DFT results

According to DFT-LDA, Pb4SnSTe4 (space group R3m) (remark: doubtful: the gap is so narrow that the bands may be inverted) has a harmonic mean of the directional hole effective masses of 0.087 m_e.

According to r2SCAN meta-GGA, BaAu2Ga2 (space group I4/mmm) (uniaxial [001] strain of +0.75%) has an average lateral strain of -0.257 %.

According to DFT (PBEsol), NaLaIn2I6 (space group R3) has a min. optical phonon freq. at Γ (imag. as negative) of 24.63 cm^-1, an average high-frequency dielectric constant of 4.826 and a n_avg (long-wavelength limit, mean over directions) of 2.197.

According to HSE06 hybrid DFT, CuSnO2 (space group P6_3/mmc) has a theoretical electronic band gap of 0.0 eV.

At the r2SCAN+SOC level, Pb2Sn2SeTe3 (space group R3m) (+1% (0001) biaxial strain) shows a mean atomic volume of 33 Å3/atom.

According to r2SCAN+SOC, Y2TeSe (space group R3m) has a density of states within about 0.2 eV of the Fermi energy of 0.182 states/eV per atom.

According to DFT (PBEsol), Ta3Si2 (space group P4/mbm) has a formation energy per atom of -0.6 eV/atom.

At the r2SCAN meta-GGA level, Al2TeSe4 (space group I4/m) (+2% (001) biaxial strain) shows a theoretical electronic band gap of 1.7 eV.